At the hybrid DFT (HSE06) level, a vacant oxygen site complexed with a hydrogen interstitial in baddeleyite-type HfO2 (O site in a shell of 3 Hf, mean radius 2.08 Å, charge states +1 and 0 with net moments of 0 μB and 1 μB respectively) (remark: one charge is never the lowest (negative U)) shows a configuration-coordinate difference ΔQ between the q = +1 and q = 0 equilibrium geometries of 2.35 amu^½ Å and a maximum atomic displacement between charge states +1 and 0 of 0.13 Å.
According to RPBE, an additional atom of silver in CoSi2 [Fm-3m, #225] (kick-out configuration on an Co site) (remark: not checked against measurements) has a relative formation energy of Ag (most stable site = 0) under extreme Co-rich conditions, at which a native defect forms at no energy cost of 0.09 eV, a relative formation energy of Ag (most stable site = 0) under extreme Si-rich conditions, at which a native defect forms at no energy cost of 0.99 eV and a formation energy above that of the most favorable Ag site, for chemical potentials at the middle of their allowed range of 0.53 eV.
According to DFT (r2SCAN), substitutional aluminum on the magnesium site complexed with substitutional fluorine on the oxygen site in MgO [Fm-3m, #225] (defect charge of 0) (remark: such values missed their lab check, which had only other elements) has a mean initial-state Mg 2p binding energy shift of 2 atoms at 2.2 Å from the defect centre, relative to the pristine crystal of 0.27 eV, a mean initial-state Mg 2p binding energy shift of 2 atoms at 2.3 Å from the defect centre, relative to the pristine crystal of 0.28 eV, an initial-state Mg 2p core-level shift ΔE_B with respect to the perfect crystal for the atom at 3.2 Å from the defect centre of -0.24 eV and an initial-state Mg 2p core-level shift ΔE_B with respect to the perfect crystal for the atom at 5.5 Å from the defect centre of 0.27 eV.
According to hybrid DFT (HSE06), substitutional carbon on the oxygen site complexed with substitutional yttrium on the aluminum site in α-Al2O3 [R-3c, #167] (charge -1, spin 1/2, about C1 symmetry, nucleus: O with 4 Al at 1.85 to 2.04 Å, 2.66 Å from the atom with the most spin) has a p contribution to the site's PAW-sphere spin magnetisation of 0.026 electrons.
According to RPBE//rev-vdW-DF2, H2O(a) → OH(a) + H(a) on Rh(111) precovered with 1.3 hexafluoroacetylacetonato ligands/nm² (1.57 nm² cell, hfac: hexafluoroacetylacetonate) (remark: any barrier to entering the layer is left out) has an E_TS − E(gas-phase reactant) of 0.93 eV.
At the HSE06 ΔSCF on r2SCAN+rVV10 geometries level, an N atom (in C8H24N4Ta; bonded to 2 C and Ta; N-C 1.45 Å, N-Ta 2.03 Å) of the adsorbed product of the step O-H* + Ta(NMe2)5 → O-Ta(NMe2)4* + HNMe2 on hydroxylated (0001) slab of wurtzite ZnO (bridging OH: 5.6 nm⁻²) (0.92 nm⁻² coverage) (remark: not checked against measurements; the slab has an unscreened polarization field; the product may have lower forms) shows a shift of the N 1s binding energy relative to N bonded to 2 C and Ta in gaseous Ta(NMe2)5, mean over 5 alike atoms of -2.27 eV.
According to harmonic transition-state theory on rev-vdW-DF2, the elementary step CH2C(O)O* + * → CHC(O)O* + H* on Ir(100) (remark: this method missed its lab check on barriers) has a log10 of the forward rate coefficient in s⁻¹ at 200 °C of 9.1, a log10 of the forward rate coefficient in s⁻¹ at 300 °C of 9.9, a log10 of the forward rate coefficient in s⁻¹ at 400 °C of 10.5 and a log10 of the backward rate constant in site⁻¹ s⁻¹ at 300 °C and unit coverages of 6.3.
At the ωB97M-V//ωB97X-D3(BJ) level, the gas-phase dissociative ionization e⁻ + W(CO)5(PMe3) → W(CO)4(PMe3) + CO⁺ + 2 e⁻ (remark: not checked against measurements) shows a thermochemical threshold at 0 K of 16.15 eV.
At the HSE06-D3(BJ)//r2SCAN+rVV10 level, the etch step (*Ge)2GeBr2 → the surface without it + GeBr2(g) (GeBr2 leaving; once the site has reacted with 1 HBr) on Ge(100)-(2×1), with one H on each dimer atom (1.28 nm² cell) (remark: r2SCAN+rVV10 missed its lab check on barriers; a lower path may exist; no saddle was found) shows an activation energy E_a of 2.91 eV.
At the LAK ΔSCF on r2SCAN geometries level, a Ga atom (with a share of the trapped electrons; neighbours O at 1.83, 1.88 and 1.94 Å; nearest metal Zn at 2.40 Å; 1.74 Å from the defect) at an O vacancy (charge 0; the missing O was bonded to 1 Ga and 2 Zn; nearest metals Zn at 1.5 Å, Ga at 1.7 Å, Zn at 1.9 Å, Ga at 3.2 Å and In at 3.6 Å) in non-crystalline In–Ga–Zn oxide with [In]:[Ga]:[Zn] = 1:4:1 (remark: not checked against measurements; a learned potential made the glass; includes a lasting rearrangement of the glass) shows a Ga 2p core-level binding energy shift relative to the Ga average in the defect-free film of -0.53 eV.
At the hybrid DFT (HSE06) level, interstitial tin diffusion in zinc-blende GaP (path: the lowest for long-range travel, charge +2) (remark: a rival form or path lies close; not checked against measurements) shows a volume of migration, defined as +∂E_m/∂p of -0.7 Å³, a biaxial strain sensitivity of the activation energy for migration, (001) plane, tension positive, signed minimum over orientations of -17 meV/%, a rate of change of the diffusion barrier with equibiaxial tensile strain in the (001) plane, highest value over orientations of 48 meV/%, a minimum strain derivative of the migration barrier over orientations, uniaxial stress along [110] (tensile strain positive) of -11 meV/% and a (∂E_m/∂ε)_max over orientations, uniaxial stress along [110], tension positive of 45 meV/%.
According to rev-vdW-DF2, the band of the N-C stretch of CH2 bonded to C and N (mixed with the N-C stretch of CH3 bonded to N; the higher in wavenumber of 2 such; one mode per cell) at the reacting site before the step (O)2Hf(NEtMe)2* + H2O → (O)2Hf(NEtMe)(OH)* + HNEtMe (earlier: Hf(NEtMe)4 binds at O-H and loses NEtMe as HNEtMe, then the grafted group loses NEtMe as HNEtMe to another O-H) on amorphous SiO2 with 4.1 OH per nm² (1.5 nm² cell) (remark: one small patch, and a learned potential made the glass) has a mean bond distance of the stretching bonds of 1.469 Å.
At the hybrid DFT (HSE06) level, substitutional scandium on the titanium site in tetragonal BaTiO3 (remark: the perfect host is probably unstable at 0 K; this charge state isn't settled) shows a minimum Sc–O interatomic distance in charge state +1 of 2.01 Å, a Sc displacement from the ideal lattice site, charge state +1 of 0.07 Å, a minimum Sc–O interatomic distance in charge state -1 of 2.05 Å and a Sc displacement from the ideal lattice site, charge state -1 of 0.06 Å.
At the r2SCAN+rVV10 level, a surface O atom (bonded to Zr, and to Ta of the adsorbate; 0.1 Å below the adsorbate-free surface's top heavy atom) beside intact adsorbed TaCl5 on surface-hydroxylated m-ZrO2(-111) (4.5 OH_br/nm²) (0.75 nm⁻² coverage) (remark: a bond of the surface opens) shows a bond length d(O-Zr) of 2.16 Å and an O–Ta bond length to the adsorbate of 1.83 Å.
At the DFT (r2SCAN) level, an extra Ir atom in borophosphosilicate glass with three B and two P to 14 Si (charge -1, mean over cells' lowest sites) (remark: this method missed its lab check; the glass is a bond-switching model) shows a d_min(Ir–X), X = any neighbouring atom of 2.00 Å.
At the RPBE-D3//r2SCAN+rVV10 level, OH adsorbed on Si(111), with one OH on each top Si atom (molecular adsorption, coverage 0.87 nm⁻²) (remark: not checked against measurements; an idealized termination; a bond of the surface opens) shows an energy of adsorption, negative when adsorption is favorable of -2.46 eV.
At the hybrid DFT (HSE06) level, substitutional lanthanum on the calcium site complexed with substitutional lanthanum on the calcium site in CaF2 [Fm-3m, #225] (lowest formation energy configuration for each q) (remark: the spin is unsure; not checked against measurements) shows a donor level (+1/0) above E_v of 7.96 eV, a pressure coefficient of ε(+1/0) − E_V of 15 meV/GPa and a d(E_C − E_T)/dp, +1/0 level of 61 meV/GPa.
At the LAK on r2SCAN geometries level, an H atom (neighbours Ga at 1.58 Å (which has 3 O), Ga at 2.02 Å (4 O); nearest O at 2.48 and 2.58 Å) at an O vacancy holding two H (charge +2; as one H on metal and a hydroxyl; the missing O was bonded to 3 Ga; nearest metals Ga at 1.8 Å, Ga at 2.0 Å, Ga at 2.2 Å, Ga at 3.1 Å and Zn at 3.6 Å) in amorphous Ga-Zn oxide (Ga:Zn = 5:1) (remark: such values missed their lab check, which had only other elements; a learned potential made the glass) shows a ²H QCC (C_Q) of 0.087 MHz and an EFG asymmetry parameter η of 0.13.
At the DFT (r2SCAN) level, I migration by the interstitial mechanism in NiSi [Pnma] (at rest I takes a site of Si and pushes that atom out, at the highest saddle for diffusion along [010], I next to 5 Ni and 4 Si, host Ni/Si displaced off the lattice sites) (remark: rough, from a coarse k-mesh) shows a trace of the relaxation volume tensor of 33.4 Å³.
According to r2SCAN+rVV10, the reaction H2 → H* + H* (dissociative adsorption) on bare rutile TiO2(110) (1.15 nm² cell) (remark: sensitive to the slab's thickness) has a d(H–O) at the TS (bond formed) of 1.23 Å, a d(H–Ti) at the TS (bond formed) of 1.91 Å, a TS bond length of the H–H bond that is cleaved of 1.01 Å and a lower bound on the imaginary vibrational wavenumber of the transition state of 1000 1/cm.
According to ωB97M-V/SMD//B3LYP-D4, the second transition state in the aqueous cleavage of the Si-N bond of Si(NHSiH3)F2-NHSiH3 (a cluster model of silicon nitride) by HO2⁻ (keeping its O-O bond) (3 further explicit waters, etchant at 1 mol/L, associative path; at this point: H transfer) has a Si-N Wiberg bond order (bond to the leaving group) of 0.53, an IAO atomic charge at the Si centre of 1.86 e and a leaving-nitrogen IAO charge of -1.08 e.
According to DFT (LDA), a perovskite BaZrO3 supercell of 8 formula units with 1 Zr vacancy and 2 O vacancies (cell relaxed to zero stress, most favorable configuration found, in space group Pm, pseudocubic coordinate system with a ≤ b ≤ c) (remark: not checked against measurements; the cell is polar, so this may be a frozen ferroelectric's response; includes local shifts around the defects) has an ionic polarization calculated from formal charges of 11.0 μC cm⁻².
According to DFT (PBEsol), niobium-vacancy-assisted migration of niobium-site chromium in bcc Nb (path: the lowest for long-range travel) (remark: an unconfirmed saddle; this method missed its lab check) has a lowest eigenvalue of the saddle-point elastic dipole tensor relative to the orientation-averaged ground state (positive for lattice expansion) of -0.7 eV, a ΔP_2 (ΔP_1 ≤ ΔP_2 ≤ ΔP_3), principal values of the saddle-point elastic dipole minus the orientation-averaged ground-state dipole, positive = expansive of 5.3 eV and a maximum eigenvalue of the elastic dipole difference P_saddle − ⟨P_gs⟩, with ⟨ ⟩ the average over orientations (positive = expansive) of 5.3 eV.
According to B2GP-PLYP-D3(BJ)//ωB97X-D3(BJ), the gas-phase EI fragmentation pathway Sb(NCO)3 + e⁻ → [Sb(NCO)2]⁺ + NCO + 2e⁻ (remark: not checked against measurements) has a thermochemical threshold at 0 K of 11.44 eV.
According to RPBE//r2SCAN+rVV10, the reaction NH2* + MeOH → OMe* + NH3 (surface group's replacement) on amorphous Si2N2O with 1.7 NH2, 3.4 OH and 3.4 NH per nm² (lateral cell size 1.18 nm²) (remark: not checked against measurements; a more strongly bound state lies off this path; one patch of a glass that a learned potential made; the gas binds more strongly elsewhere, from where a barrier would be higher) has a ΔE_ads of the pre-reaction complex (negative when bound) of -0.28 eV.
According to r2SCAN with semicore states, an O atom (bonded to 3 Ga at 1.91 to 2.00 Å) in indium gallium oxide (amorphous, 1 In per 2 Ga) (melt-quench model no. 3, without defects) (remark: such values missed their lab check; a learned potential made the glass) has a ¹⁷O quadrupolar coupling constant C_Q of 5.55 MHz.
According to hybrid DFT (HSE06), an O vacancy with added F near the interface of orthorhombic Hf0.5Zr0.5O2(100) on amorphous SiO2 (distance from interface 1 into the amorphous SiO2: 1.9 Å) (remark: one site in one model; this method missed its lab check) has a Fermi energy, from the orthorhombic Hf0.5Zr0.5O2 VBM, at which charge states +1 and -1 are equally stable of 3.33 eV.
According to DFT (r2SCAN), (100) cleavage through a layer of substitutional Hf on Cu sites in Cu [Fm-3m, #225] (hafnium sheet concentration 3.92/nm², equivalent to 1 in every 4 primitive planar cells, neutral supercell, split at an interlayer distance of 1.79 Å) has a rigid-body separation energy E_sep at a crack opening of 0.25 Å of 0.253 J/m^2, a rigid-body separation energy E_sep at a crack opening of 0.45 Å of 0.667 J/m^2, a rigid-body separation energy E_sep at a crack opening of 0.61 Å of 1.044 J/m^2, a rigid-body separation energy E_sep at a crack opening of 0.65 Å of 1.139 J/m^2, a rigid-body separation energy E_sep at a crack opening of 0.9 Å of 1.712 J/m^2 and a rigid-body separation energy E_sep at a crack opening of 1.4 Å of 2.602 J/m^2.
According to RPBE on r2SCAN+rVV10 geometries, a zero-bias junction of w-Zn0.67Mg0.33O(0001) with Al-terminated RuAl(001) on both sides (8 cation layers, cation-ordered alloy with the minority species in zigzag chains, CsCl-structured RuAl strained into lattice match with the film, sharp-interface monodomain model) (remark: the same calculation in r2SCAN+rVV10 missed its lab check; the electrode is strained by up to 5.9%; sensitive to the k-mesh; carriers spilled into the film in r2SCAN+rVV10, so barriers and fields reflect a pinned band edge, not the interface; includes any change in the interface's bonding) has an electron barrier change ΔΦ_n upon polarization switching (away from the electrode minus toward it) of 0.33 eV.
At the DFT (r2SCAN) level, (Mg, Nb) co-doped monoclinic Hf0.5Zr0.5O2 (P21/c) with 6.25% Mg and 12.5% Nb on the cation sites (no applied stress, one SQS realization with cell contents Hf13Zr13Nb4Mg2O64) shows an average low-frequency dielectric constant at constant strain of 20.2, a smallest principal static relative permittivity, strain-clamped of 16.6, an intermediate principal component of the static permittivity tensor (clamped) of 20.9 and a greatest principal value of the static relative permittivity tensor at zero strain change of 23.1.
At the harmonic transition-state theory on optB88-vdW//rev-vdW-DF2 level, the elementary step CH3OH* → CH2OH* + H* on Ru(0001) precovered with 1.3 cyclopentadienyl groups per nm² (lateral cell area: 1.59 nm²) (remark: the same calculation in rev-vdW-DF2 missed its lab check on clean surfaces' barriers) shows a log10 of the forward rate coefficient in s⁻¹ at 200 °C of 4.9, a log10 of the forward rate coefficient in s⁻¹ at 300 °C of 6.1, a log10 of the forward rate coefficient in s⁻¹ at 400 °C of 7.0 and a log10 of the backward rate constant in site⁻¹ s⁻¹ at 300 °C and unit coverages of 5.0.
At the PBEsol on HSE06 geometries level, Mg on In's site next to N on O's site in bixbyite In2O3 [Ia-3] (charge +1, spin 1/2, on the In site with 6 O at a mean 2.19 Å, about C1 symmetry) shows a total spin-up minus spin-down population of the In atoms of 0.01 electrons, a total spin-up minus spin-down population of the Mg atoms of 0.01 electrons, a total spin-up minus spin-down population of the N atoms of 0.61 electrons and a total spin-up minus spin-down population of the O atoms of 0.36 electrons.